1. low-density non-crystalline InGaZnO$_4$ (mass density 5.53 g/cm³), In atom (neighbours O at 2.08, 2.09, 2.10, 2.11 and 2.23 Å; nearest metal Zn at 3.12 Å; 4.37 Å from the defect) at an O vacancy holding one H (charge 0; as H on metal; the missing O was bonded to 3 In and 1 Ga; nearest metals Ga at 1.9 Å, In at 2.6 Å, In at 2.6 Å, In at 3.2 Å and Ga at 3.2 Å): r2SCAN (remark: not checked against measurements; a learned potential made the glass; this method's Ga and In couplings were 30 to 70% too small in two measured radicals; the isotropic part lacks core polarization; this form is never the stable one in HSE06) isotropic ¹¹⁵In hyperfine coupling 26.6 MHz, principal ¹¹⁵In hyperfine value (smallest in size) 24.9 MHz, principal ¹¹⁵In hyperfine value (middle in size) 25.1 MHz, principal ¹¹⁵In hyperfine value (largest in size) 29.7 MHz